Computed values

Q: What does PBEsol+U give for CsScO2 (R-3m)?
A: The hole mass (harmonic mean over directions) is 0.972 m_e, the shear modulus (Hill average) is 57.84 GPa, the Young's modulus (Hill average) is 146.1 GPa, the elastic constant C11 is 222.7 GPa, the elastic constant C12 is 67.73 GPa and the elastic constant C13 is 35.11 GPa.

Q: What does LDA give for ZrSnS2Se2 (Cm)?
A: The density of states within about 0.4 eV of the Fermi level is 0.263 states/eV per atom.

Q: What does MS-PBEl give for VZnAlGa (I-4m2) (3 + 3 superlattice)?
A: The density of states within about 0.4 eV of the Fermi level is 0.539 states/eV per atom.

Task: estimate the MACE-MPA-0 (machine-learned potential) result for Pt2AgGa (P4/mmm).
Answer: shear modulus (Hill average) 43.93 GPa, Young's modulus (Hill average) 120.2 GPa, elastic constant C11 215.9 GPa, elastic constant C12 101.4 GPa, elastic constant C13 133.7 GPa and elastic constant C33 199.3 GPa

Task: estimate the PBE0 result for BaCaMg4Sb4 (Cmme) (2 + 2 superlattice).
Answer: median energy of the optical transitions 4.120 eV

Task: estimate the PBEsol result for stannite copper cadmium germanium sulfide.
Answer: energy of formation -0.5 eV/atom

Task: estimate the MS1 result for LaKF4 (P4/mmm).
Answer: median energy of the optical transitions 13.09 eV

Task: estimate the r²SCAN+rVV10 result for MgZnS2 (P3m1) (3 + 3 superlattice).
Answer: mean electron mass 0.24 m_e